Simulation summary

film of SrSn (111) on Ba$_{2}$HfS$_{4}$ (110) by r2SCAN+rVV10 with HSE06 band edges (remark: this method failed a lab check: a barrier's change between two metals on one substrate) => Schottky barrier Φ$_{n}$ -0.50 eV, Schottky barrier Φ$_{p}$ 2.12 eV
film of Ca (111) on PdSe (100) by r2SCAN+rVV10 with HSE06 band edges (remark: this method failed a lab check: a barrier's change between two metals on one substrate) => Schottky barrier Φ$_{n}$ 0.14 eV, Schottky barrier Φ$_{p}$ 0.77 eV